Al(C₂H₅)₃Cl adsorbate on Al/Cu-terminated θ-phase CuAl₂(101)
functional: rev-vdW-DF2
smallest bond length between Cl of the adsorbate and Al of the surface: 2.27 Å
longest Al-C bond length in the adsorbate: 2.02 Å
maximum C–C bond distance in the adsorbate: 1.54 Å
Al–Cl bond distance in the adsorbate: 2.53 Å